{"compound": "the gas-phase ligand exchange Ti(CH3)Cl3 + Zn(C2H5)2 → Ti(C2H5)(CH3)Cl2 + Zn(C2H5)Cl", "method": "ωB97M-V//ωB97X-D3(BJ)", "Eckart tunneling factor at the highest transition state (100 °C)": 1, "Eckart tunneling factor at the highest transition state (200 °C)": 1, "Eckart tunneling factor at the highest transition state (300 °C)": 1, "Eckart tunneling factor at the highest transition state (400 °C)": 1}